Computed values

We ran r²SCAN on Sc32IrSb31 (Im-3m) and found that its magnetic moment is 0.00 Bohr magnetons per atom. We ran r2SCAN+rVV10 on Pb3O2Br2 (Pnma) and found that its magnetic moment is 0.00 Bohr magnetons per atom.